Calculated properties

[r²SCAN+rVV10] amorphous SiO2 with 4.1 OH/nm², band of the Si-O stretch of OH bonded to Si (mixed with the antisymmetric Si-O stretch of O bonded to two Si; the lower in wavenumber of 2 such; 2 modes per cell) at the reacting site after the step O-H* + O-SiMe2(NMe2)* → (O)2SiMe2* + HNMe2 (earlier: SiMe2(NMe2)2 binds at O-H and loses NMe2 as HNMe2), simulation cell of 1.5 nm² (remark: one small patch, and a learned potential made the glass; the product may have lower forms): mean length of the stretching bonds = 1.611 Å, Cartesian force constant between the bond's two atoms (along the bond) = 29.5 eV/Å², share of the named motion in the band = 61 %
[DD-PBE0 on HSE06 geometries] zircon-type HfSiO4, complex of a Ti-on-Hf substitution and an Al-on-Si substitution, charge +1, spin 1, about C1 symmetry, nucleus: Ti with 8 O at 1.94 to 2.35 Å, part of the defect, 4.49 Å from the atom with the most spin: net spin on the atom (in its Voronoi cell) = -0.036 electrons
[RPBE] 2-atom Pd nucleus on an Ag(111) substrate, lowest-energy isomer identified, without surface reaction (remark: the same calculation in r2SCAN+rVV10 missed its lab check): binding energy per atom against isolated adatoms (positive if bound) = 0.16 eV, energy to detach one atom as an isolated adatom = 0.32 eV, binding energy per atom against free atoms (positive if bound) = 2.23 eV
[r²SCAN+rVV10] β-Si3N4(0001) with 6.0 NH2 and 6.0 NH per nm², reaction N-H* + Sn(tBu)(NMe2)3 → N-Sn(tBu)(NMe2)2* + HNMe2 (first ligand exchange), 1.50 nm² cell (remark: this method missed its lab check on barriers): activation barrier (from the adsorbed state) = 1.22 eV, transition-state energy (relative to the separated reactants) = 0.20 eV, reverse barrier (from the adsorbed products) = 0.29 eV
[PBEsol] bare ruthenium (0001) substrate, band of the skeletal bend at C bonded to O, two Ru and W (mixed with the skeletal bend at C bonded to O and W; skeletal bend at W bonded to five C and four Ru; the highest in wavenumber of 3 such; one mode per cell) at the reacting site before the step W(CO)5* → W(CO)4* + CO* (earlier: W(CO)6 dissociates at its bond to CO), simulation cell of 1.0 nm² (remark: not checked against measurements): infrared intensity (per cell, field normal to the surface) = 23 km/mol
[PBEsol ΔSCF on r²SCAN+rVV10 geometries] Mo(110) surface with a 1/2 ML (2×1) oxygen overlayer in threefold sites, Ti atom (bonded to 4 N, and to 2 O of the surface) of intact adsorbed Ti(NMe2)4, adsorbate coverage of 0.89 per nm² (remark: not checked against measurements; at best metastable, as a reacted form is lower; less sure for a transition metal in a compound): core-level Ti 2p3/2 binding-energy shift (relative to Ti bonded to 4 N in gaseous Ti(NMe2)4, after adding the adsorbate-free surface's work function) = 0.20 eV
[r2SCAN] amorphous In-Ga-Zn-O (In:Ga:Zn = 2:1:1), In atom (bonded to 5 O; 2.69 Å from the defect) at interstitial H (charge -1; as a hydroxyl; nearest metals Zn at 2.6 Å, In at 2.7 Å, In at 3.0 Å, In at 3.1 Å and In at 3.1 Å) (remark: not checked against measurements; a learned potential made the glass; metals trap two of the electrons, and in HSE06 such forms are almost never as stable as charge +1; includes a lasting rearrangement of the glass; without the cell's charged background, about 0.2 eV higher per unit of positive charge; with the core hole its sign may differ): initial-state In 1s binding-energy shift (relative to its element's mean in the defect-free film) = 0.14 eV, initial-state In 1s binding-energy shift (relative to the same atom without the defect) = -0.20 eV
[HISS] O dangling bond (backed by one Si) with added F near the interface of SiO2 on Si(001) (model 2), 3.8 Å into the a-SiO2 from interface 2 (remark: one site in one model; its depth differs with its charge; the site was built around H, so may be tight; a lower structure may be missing; the passivant doesn't stay bonded at the defect; the defect moves or rebonds away from this site; not checked against measurements): passivation reaction energy (negative if exothermic) exchanging atoms with F2 molecules (Fermi level at mid-gap of Si) = -2.06 eV, passivation reaction energy (negative if exothermic) from HF, releasing 1/2 H2 (Fermi level at mid-gap of Si) = 0.98 eV
[r2SCAN] H at an interstitial site in amorphous In-Si oxide (In:Si = 5:1 at. ratio) (remark: a learned potential made the glass; the activation energy is too high, to judge by measurements on In-Ga-Zn oxides): standard deviation over samples of the long-range migration barrier from the deepest site (charge +1) = 0.18 eV
[LC-ωPBE-D3(BJ)/SMD//B3LYP-D4] aqueous cleavage of the Si-P bond of Si(OH)3-PH2 (a cluster model of phosphorus-doped silicon) by HF, 3 added explicit waters, c(etchant) = 1 mol/L, along the associative path (remark: this method missed its lab check; the change with temperature is unreliable): log10 of the Eyring rate per bond in s⁻¹ (80 °C, 1 mol/L of etchant) = 2.2
[HSE06] ferroelectric LiNbO3 (R3c), Fe on Li's site, with the pure elements as reservoirs (remark: a hybrid suits this metal reservoir poorly; not checked against measurements): formation energy with Fermi level in mid gap = -0.03 eV, most stable charge with Fermi level in mid gap = 2 e, formation energy with Fermi level at valence band top (charge +5) = -7.84 eV, formation energy with Fermi level at valence band top (charge +4) = -7.02 eV, formation energy with Fermi level at valence band top (charge +3) = -6.10 eV, formation energy with Fermi level at valence band top (charge +2) = -5.16 eV
[r²SCAN ΔSCF on r²SCAN+rVV10 geometries] bare Pd(111) slab, C atom (bonded to 3 H and C; one of 2 alike) of intact adsorbed acetylacetone (enol), adsorbate coverage of 0.95 per nm² (remark: not checked against measurements): core-level C 1s binding-energy shift (relative to C bonded to 3 H and C in gaseous Hacac, a mean over 2 such atoms, after adding the adsorbate-free surface's work function) = -1.45 eV, initial-state part of the C 1s shift (relative to C bonded to 3 H and C in gaseous Hacac, a mean over 2 such atoms, after adding the adsorbate-free surface's work function) = 0.89 eV, final-state (screening) part of the C 1s shift (relative to C bonded to 3 H and C in gaseous Hacac, a mean over 2 such atoms, after adding the adsorbate-free surface's work function) = -2.34 eV
[HISS] Ga vacancy near the interface of Si3N4 on the polar faces of Al0.25Ga0.75N, 3.2 Å into the Al0.25Ga0.75N from interface 1, the metal face, (0001), of Al0.25Ga0.75N against Si3N4, at a site bonded to 4 N, Fermi level at the VBM of Al0.25Ga0.75N, against α-Ga (remark: one site in one model; a broken-symmetry spin state; a hybrid's energy for a metal is a doubtful reference; not checked against measurements): formation energy (charge +1) = 5.94 eV
[r²SCAN+rVV10] Hf(NEtMe)4 adsorbed on Si0.5Ge0.5(100), with OH on each dimer's Si and H on its Ge, on alternate sides of the row, molecularly adsorbed at 0.41 per nm² (remark: not checked against measurements; one random arrangement of the alloy; at best metastable, as a reacted form is lower in r2SCAN+rVV10): adsorption energy (negative if bound) = -1.06 eV
[rev-vdW-DF2] MoF5 on Si-terminated tetragonal MoSi2(112) in the presence of preadsorbed fluorine (14.5 × 10¹⁴ atoms/cm²), A = 1.24 nm² (remark: the surface itself rearranges; the layer rearranges into a lower form than its reference; an adsorbed state may be short-lived; it may split as it lands; the layer has a lower arrangement that the search missed; may include a further rebuilding of the surface): net Bader charge on the adsorbate = -0.35 e, work function change on adsorption = -0.25 eV, highest harmonic wavenumber of the adsorbate = 708 cm-1
[HSE06] HfO2/SiO2/Si0.5Ge0.5(001) (channel strained to Si), O atom (bonded to 2 Si at 1.61 to 1.65 Å with an angle of 148°; 2.2 Å from the defect's centre; 1.1 Å into the amorphous SiO2 from the Si0.5Ge0.5/SiO2 interface at the channel's upper face) at an O vacancy (charge 0; 0.1 Å into the amorphous SiO2 from the Si0.5Ge0.5/SiO2 interface at the channel's upper face) in a stack (remark: one small model of the interface; the alloy is an ordered stand-in): intrinsic-atomic-orbital (IAO) charge of O (ground state) = -0.90 e
[PBEsol on r²SCAN+rVV10 geometries] lead-doped TiO2 anatase with interstitial hydrogen (1 Pb in place of Ti and 2 H_int in 16 formula units), stress-free C2 structure, lowest-energy arrangement identified, parent anatase axes, a ≤ b (remark: not checked against measurements): mean Born effective charge of Ti along a = 6.25 e, mean Born effective charge of Ti along b = 6.25 e, mean Born effective charge of Ti along c = 5.55 e, mean Born effective charge of Pb along a = 3.29 e, mean Born effective charge of Pb along b = 3.29 e, mean Born effective charge of Pb along c = 3.72 e
[harmonic transition-state theory on rev-vdW-DF2] surface reaction Ir(CH2CHCH2)3(ads) → Ir(CH2CHCH2)2(ads) + CH2CHCH2(ads) on Ir(111) at an initial CH2CHCH2 coverage of 1.9 nm⁻², A = 1.61 nm² (remark: this method missed its lab check on clean surfaces' barriers; any barrier to entering the layer is left out; may be too fast, as any rise to the separated fragments isn't counted): log10 of the reaction probability per collision from the gas (300 °C, if the layer doesn't block it) = -1.2
[r²SCAN+rVV10] bilayer of H-WSeTe (Se-W-Te from the bottom) on H-WSeTe (Te-W-Se from the bottom) midway between AbA BaB and AbA CbC stacking, stacking order: bottom → top, anions: uppercase (remark: not checked against measurements): energy relative to AbA BaB stacking = 21.64 meV per unit cell, interlayer spacing between the facing atomic planes = 3.334 Å
[G0W0@ωB97X-D3(BJ)//ωB97X-D3(BJ)] gaseous SnHMe2, name: hydridodimethyltin (remark: not checked against measurements): binding energy of occupied level 7 (counted from the highest, with levels of like energy grouped) = 14.3 eV, binding energy of occupied level 8 (counted from the highest, with levels of like energy grouped) = 15.0 eV, binding energy of occupied level 9 (counted from the highest, with levels of like energy grouped) = 15.6 eV, binding energy of occupied level 10 (counted from the highest, with levels of like energy grouped) = 22.1 eV, binding energy of occupied level 11 (counted from the highest, with levels of like energy grouped) = 22.4 eV
[harmonic transition-state theory on RPBE//rev-vdW-DF2] the reaction Al(CH3)3Cl* → Al(CH3)2Cl* + CH3* on Al-terminated Ni2Al3(10-11) (remark: no saddle, as the path falls straight to the products): log10 of the forward rate constant in s⁻¹ (200 °C) = 5.3, log10 of the forward rate constant in s⁻¹ (300 °C) = 6.3, log10 of the forward rate constant in s⁻¹ (400 °C) = 7.0, log10 of the backward rate constant in s⁻¹ (300 °C, per site at unit coverages) = 0.1
[r²SCAN ΔSCF on r²SCAN+rVV10 geometries] clean InP(110) surface, surface In atom (bonded to 3 P, and to As of the adsorbate; 0.5 Å below the adsorbate-free surface's top heavy atom) beside intact adsorbed AsH3, adsorbate coverage of 0.68 per nm² (remark: its lab check passed, but had no case like this; its calibration, in a metal, may not carry over): core-level In 3d5/2 binding energy (from the vacuum level of the adsorbate-free surface, calibrated to one measured line) = 449.36 eV
[HSE06 ΔSCF on r²SCAN+rVV10 geometries] hydroxylated alpha-phase Al2O3 (0001) with 15.3 × 10¹⁴ bridging OH groups per cm², O atom (in C4H10AlO4; bonded to O and Al) of the adsorbed product of the step O-AlMe(OiPr)* + O3 → O-Al(OiPr)(OOOMe)* (earlier: AlMe2(OiPr) monomer binds at O-H and loses Me as CH4), adsorbate coverage of 0.73 per nm² (remark: not checked against measurements; the product may have lower forms): core-level O 1s binding-energy shift (relative to O bonded to O in gaseous O3) = -5.41 eV
[PBEsol] migration of nickel in the plane of the coincidence interface between Rh(111) and the Ti-terminated (111) face of TiN, surface cell ratio 16:13, misorientation 13.9°, ε1 = -0.4% and ε2 = -0.4% in TiN (remark: the same calculation in r2SCAN missed its lab check; an idealized interface; metastable, as the host can rebuild around the defect): segregation energy from its most stable site in bulk Rh (negative if bound) = -0.22 eV
[r2SCAN] rock salt AlN with Mg on 8.33% of the cation sites and V on 4.17% of the cation sites, stress-free, one quasi-random Al42Mg4V2N48 cell (remark: the same calculation in r2SCAN+rVV10 missed its lab check): energy relative to the wurtzite phase = 302.9 meV per formula unit
[DD-PBE0 on HSE06 geometries] monoclinic ZrO2 (P2_1/c), complex of a Sc-on-Zr substitution and an Al-on-Zr substitution, charge -1, spin 1/2, about C1 symmetry, nucleus: O with 1 Al at 1.86 Å and 2 Zr at 2.04 to 2.16 Å, 2.66 Å from the atom with the most spin (remark: this charge is never the stable one): isotropic ¹⁷O hyperfine coupling a = -6.49 MHz, axial ¹⁷O hyperfine coupling b (A∥ = a + 2b) = -6.00 MHz, quadrupole coupling eQVzz/h of ¹⁷O = -0.97 MHz, net spin on the atom (in its Voronoi cell) = 0.033 electrons
[LAK on r²SCAN geometries] amorphous indium zinc oxide with an atomic In:Zn ratio of 1:2, O atom (bonded to 3 In and 1 Zn; 2.34 Å from the defect) at interstitial H (charge -1; as H on metal; nearest metals Zn at 1.7 Å, Zn at 2.0 Å, In at 2.0 Å, In at 2.8 Å and Zn at 3.3 Å) (remark: such values missed their lab check; a learned potential made the glass; it may ionize in a larger cell; usually not the lowest form at this charge): quadrupole coupling C_Q of ¹⁷O = 2.21 MHz
[LAK on r²SCAN geometries] amorphous In-Ga-Zn oxide (In:Ga:Zn = 5:1:6), O atom (bonded to 2 In and 1 Zn; 3.15 Å from the defect) at interstitial H (charge -1; as a hydroxyl; nearest metals Zn at 2.4 Å, In at 2.4 Å, Zn at 2.4 Å, In at 2.5 Å and Zn at 2.9 Å) (remark: such values missed their lab check; a learned potential made the glass; the structure isn't a minimum in HSE06; it may ionize in a larger cell; metals trap two of the electrons, and in HSE06 such forms are almost never as stable as charge +1): quadrupole coupling C_Q of ¹⁷O = 5.32 MHz
[PBE0-D3(BJ)//ωB97X-D3(BJ)] gas-phase dissociative ionization e⁻ + Zr(NMe2)3(SMe) → Zr(NMe2)2(SMe) + NMe2⁺ (rearranged) + 2 e⁻ (remark: not checked against measurements): thermochemical threshold energy at 0 K = 9.61 eV
[HSE06 on r²SCAN geometries] Al atom dissolved interstitially in amorphous GeS2, in charge state +1, E_F = (E_VBM + E_CBM)/2, averaged over the most favourable site per cell (remark: not checked against measurements; a learned potential made the glass; the guest binds to a flaw of the glass in some cells): solution energy (against a free Al atom) = -5.76 eV
[r2SCAN] amorphous indium zinc oxide with an atomic In:Zn ratio of 5:1, In atom (bonded to 6 O; 2.62 Å from the defect) at an O vacancy holding two H (charge +2; as one H on metal and a hydroxyl; the missing O was bonded to 2 In and 1 Zn; nearest metals Zn at 1.9 Å, In at 2.3 Å, In at 2.5 Å, Zn at 2.7 Å and In at 3.4 Å) (remark: such values missed their lab check, which had only other elements; a learned potential made the glass): quadrupole coupling C_Q of ¹¹⁵In = -319 MHz, field-gradient asymmetry η = 0.48
[rev-vdW-DF2] amorphous InGaZnO4 with 6.9 OH per nm², band of the O-H stretch of hydrogen-bonded OH bonded to Ga and In (one mode per cell) at the reacting site after the step O-ZrCl3* + H2O → O-ZrCl2(OH)* + HCl (earlier: ZrCl4 binds at O-H and loses Cl as HCl), 1.2 nm² cell (remark: one small patch, and a learned potential made the glass; other bonds also changed, which the equation doesn't show; the product may have lower forms): mean length of the stretching bonds = 0.999 Å